Simulation summary

Pd2InSb in P4/mmm by GGA-PBEsol => ρ 10.32 g/cm3, signed distance to the hull of all other phases (positive above) 121 meV atom⁻¹, DOS(E_F) 0.36 per eV per atom
ordered In0.8Ga0.2N in P42/mnm by r2SCAN+rVV10 => bulk elastic modulus 142 GPa
NbIr2B2 in Imm2 by r²SCAN => modulus of rigidity 138 GPa, Young's modulus (Y) 360 GPa
CaGa2Si2As2 in R-3m by DD-RSH-CAM with spin-orbit coupling => calculated DD-RSH-CAM E_g(min. direct) − E_g(fundamental) 0.50 eV
MgIn in Fd-3m by r²SCAN => modulus of rigidity 17 GPa, Young's modulus (Y) 45 GPa
Sr2Ca2Dy2NiAl2O11 in C2/m by r²SCAN => scattering efficiency S of the strongest band at Raman shifts above 50 cm⁻¹ 28.4 10⁻⁹ per cm and steradian, total Raman efficiency S_tot for shifts above 50 cm⁻¹ without LO lines 168.3 10⁻⁹ per cm and steradian, fraction of the total integrated Raman intensity in the strongest peak 17 %, maximum phonon frequency ω_max at the Gamma point (no NAC) 865 cm⁻¹
BiGaSb2O8 in C2/c by r²SCAN => bulk elastic modulus 145 GPa
ZrTiTe6 in Pm by r2SCAN+rVV10 => bulk elastic modulus 35 GPa
YScGaSbO7 in Ima2, wavelength: 248, thickness: 2000, diameter: 50, bias: 3, gap: HSE06, bands: semilocal by HSE06, with r2SCAN's spin-orbit correction => calculated energy gap of the photodiode's absorbing layer 4.57 eV
Ca6NbO8 in Cmmm, gap: G0W0, wavelength: 589, thickness: 500 by r2SCAN with independent particles and G0W0's gap => spread in the absorption edge across light polarizations 0.34 eV, abs. coeff. (589 nm) 0.31 per μm, theoretical maximum solar cell efficiency for a film 500 nm thick 5.1 %, ε_∞ (IPA) 3.79
PaTa2B3O12 in C2/c by r2SCAN, from the elastic constants => v_L (polycrystal) 7.47 km s⁻¹, transverse elastic wave velocity v_t of the polycrystalline material 4.07 km s⁻¹, elastic Debye temperature 629 K
ordered HgGa2Ge0.5Si0.5P4 in P-42m by HSE => ρ 5.06 g/cm3